crystal & symmetry & case & functional & remark & mean phonon-defect scattering rate at 2 THz (mass perturbation only) [ns⁻¹] & mean phonon-defect scattering rate at 3 THz (mass perturbation only) [ns⁻¹] & mean phonon-defect scattering rate at 4 THz (mass perturbation only) [ns⁻¹] & mean phonon-defect scattering rate at 6 THz (mass perturbation only) [ns⁻¹] & mean phonon-defect scattering rate at 8 THz (mass perturbation only) [ns⁻¹] & mean phonon-defect scattering rate at 12 THz (mass perturbation only) [ns⁻¹] \\
\hline
3C-silicon carbide & F$\bar{4}$3m & P$_{C}$ center, charge +1, defect conc. 1E20 cm-3, w/o free-carrier scattering & HSE06 (partly with r2SCAN force constants) + T-matrix and Boltzmann transport & the same calculation in r2SCAN missed its lab check on dopants that give free carriers & 0.031 & 0.17 & 0.63 & 5.0 & 26 & 16 \\